Calculations on carbon at the [1-10] tilt Σ3 (111) symmetric coincidence-site-lattice grain boundary in BCC W (most stable interstitial site, one solute atom per 0.70 nm²) with r2SCAN meta-GGA (remark: this method missed its lab check) yield a solute segregation energy, referenced to an interstitial site in bulk W (negative values favour segregation) of -3.19 eV.